| formula | case | method | remark | In 3d binding energy relative to the average for indium in the defect-free film [eV] |
|---|---|---|---|---|
| a-In–Ga–Zn–O with cation ratio In:Ga:Zn = 2:3:1 | In atom (neighbours O at 2.01, 2.07, 2.07, 2.24 and 2.44 Å; nearest metal Ga at 3.05 Å; 2.74 Å from the defect) at interstitial H (charge +1; as a hydroxyl; nearest metals Zn at 2.5 Å, Ga at 2.6 Å, In at 2.6 Å, In at 2.7 Å and In at 2.7 Å) | HSE06 ΔSCF on r²SCAN geometries | not checked against measurements; a learned potential made the glass; without the cell's charged background, about 0.2 eV higher per unit of positive charge | 0.22 |